First-principles data

rhombohedral AlInO$_{3}$ (R$\bar{3}$); SevenNet-0 (machine-learned potential); elastic constant C44 66.88 GPa; Poisson's ratio (Hill average) 0.311; longitudinal speed of sound in a polycrystal 6.908 km/s; transverse speed of sound in a polycrystal 3.616 km/s; elastic Debye temperature 543.5 K
GeVCSn (P-4m2); PET-OMat-S (machine-learned potential); elastic constant C44 21.31 GPa